First-principles data

Q: What does DFT-PBEsol give for the (110) surface of Nb2WMo (space group P4/mmm) (4.5 Å film) (remark: doubtful)?
A: The density of states within about 0.2 eV of the Fermi energy is 1.499 states/eV per atom.

Q: What does vdW-DF-cx give for tetragonal BeCdSe2 (space group I-42d, tetragonal)?
A: The theoretical energy gap is 1.8 eV.

Q: What does optPBE-vdW give for a (100)-oriented surface of tetragonal Ag2HgGeSe4 (space group I-42m, tetragonal) (14.7 Å thin film) (remark: doubtful: it includes the strain energy of another functional's geometry)?
A: The E_surf is 0.5 J/m2.

Q: What does HSE06+D3 give for a freestanding sheet of monoclinic Sn2PtS4Se2 (space group Cm, monoclinic) (2-layer-thick film)?
A: The energy of cleavage is 0.3 J/m2.

Task: estimate the DFT (LDA) result for a (100)-oriented surface of ε-Ag3Sn (space group Pmmn, orthorhombic) (7.2 Å thin film).
Answer: electron work function 4.8 eV

Q: What does r²SCAN+SOC give for the (311) surface of W (space group Pm-3n) (3.6 Å film)?
A: The density of states within about 0.2 eV of the Fermi energy is 1.069 states/eV per atom.

Task: estimate the DFT-HSE06 result for hexagonal WB4 (space group P63/mmc, hexagonal).
Answer: theoretical energy gap 0.0 eV

Task: estimate the DFT-r2SCAN result for neutral hydrogen at an interstitial site in tetragonal Hf5Al11 (space group P4mm, tetragonal) (32-atom simulation cell, Hf-rich chemical potentials).
Answer: formation energy E_f 0.2 eV

Q: What does DFT-HSE06 give for palladium incorporated on the gold sublattice (next to 2 In, 4 Mg and 3 Y) in monoclinic Mg2Y3Au3In (space group Cm, monoclinic) (substituted fraction x = 1/9)?
A: The substitution energy E_sub is -0.2 eV.

Task: estimate the DFT-PBEsol result for tetragonal NbPd12Al3 (space group P4/mmm, tetragonal).
Answer: density of states within about 0.4 eV of the Fermi energy 0.550 states/eV per atom

Task: estimate the DFT-PBEsol result for Si substituting for Ir in Nb3Ir (space group Pm-3n) (1 in 8).
Answer: substitution energy E_sub 0.0 eV

Q: What does DFT-r2SCAN give for tetragonal YFePdSi2 (space group I-4m2, tetragonal)?
A: The density of states within about 0.4 eV of the Fermi energy is 0.495 states/eV per atom.

Task: estimate the HISS result for a (10-10)-oriented surface of trigonal Fe2Co3Ge (space group P-3m1, trigonal) (3.4 Å thin film) (remark: doubtful: the result may have an error that comes from the set-up or the analysis).
Answer: max. atomic spin moment m_s 3.259 μ_B

Q: What does DFT-PBEsol give for 9R-BaRuO3 (space group R-3m)?
A: The E_form is -1.9 eV/atom.

Q: What does DFT-r2SCAN give for a neutral native oxygen interstitial in tetragonal PrBi2O4Br (space group P4/mmm, tetragonal) (pure-element reservoirs, 32-atom supercell)?
A: The formation energy E_f is 1.6 eV.

Task: estimate the PET-OMAD-S (machine-learned potential) result for a (001)-oriented surface of monoclinic Pt3Ge2Si2 (space group C2/m, monoclinic) (10.0 Å thin film).
Answer: E_surf 1.3 J/m2